{"compound": "wurtzite gallium mononitride", "space_group": "P6_3mc", "system": "rhenium atom occupying a gallium lattice site, charge +1, spin 1/2, about Cs symmetry, nucleus: N with 1 Re at 1.93 Å and 3 Ga at 1.98 to 2.00 Å, 1.93 Å from the atom with the most spin, mean of 2 alike", "method": "PBEsol on HSE06 geometries", "¹⁴N isotropic hyperfine coupling constant [MHz]": -1.76, "axial part b of the ¹⁴N hyperfine interaction (A∥ = a_iso + 2b) [MHz]": 2.45, "site spin magnetisation (Voronoi-cell integration) [electrons]": 0.055}